Calculated properties

| Compound | Case | Theory | Remark | Result |
|---|---|---|---|---|
| wz-GaN with a cation-site Yb concentration of 4.17% | stress-free, one quasi-random Ga46Yb2N48 cell, single domain | r2SCAN | the same calculation in r2SCAN+rVV10 missed its lab check | piezoelectric strain constant d$_{33}$ 3.1 pm/V; piezoelectric strain constant d$_{31}$ -1.6 pm/V; piezoelectric strain constant d$_{15}$ -3.1 pm/V; effective piezoelectric coefficient d33,f of a clamped film along c 2.24 pm/V |
| adsorbed cyclo[CH$_2$CH$_2$CH$_2$CHCHCH] on the Si-terminated tetragonal WSi$_2$(112) surface | - | r2SCAN+rVV10//rev-vdW-DF2 | the same calculation in rev-vdW-DF2 missed its lab check | E$_f$ (vs. CH$_4$(g), H$_2$(g)) 4.95 eV |
| hydroxylated m-ZrO$_2$($\bar{1}$11) at a bridging OH coverage of 4.5 nm⁻² | N atom (in C9H24HfN3; bonded to 2 C and Hf) of the adsorbed product of the step O-H* + Hf(NEtMe)4 → O-Hf(NEtMe)3* + HNEtMe, coverage 0.75 per nm² | r2SCAN on r2SCAN+rVV10 geometries | the product may have lower forms | atoms-in-molecules (AIM) charge on N in the ground state -1.30 e; Bader charge of N with the core hole (hole charge included) -1.21 e; adsorbate Bader electron gain in the core-hole state (overstates charge transfer) 0.20 |
| reaction of BF$_3$ with HCl to form BClF$_2$ and HF in the gas phase | - | ωB97X-D3(BJ) | - | length of the reacting B–F bond in the first reactant 1.32 Å; Mayer bond index for the B-F bond that reacts in the first reactant 1.25; B Hirshfeld charge (first reactant) 0.43 e; d(H–Cl) of the reacting bond in the second reactant 1.28 Å; second-reactant Mayer bond order for the H–Cl bond that undergoes reaction 0.99 |